Q: What does r²SCAN+D3(BJ) give for a neutral H interstitial in Sr2TeBr2 (R-3m) (35-atom cell, from the pure elements)?
A: The ΔEf is 1.76 eV.

Task: estimate the PBEsol result for a neutral Mo-on-W antisite in WMo7 (P4/mmm) (32-atom cell, W-rich).
Answer: ΔEf 0.02 eV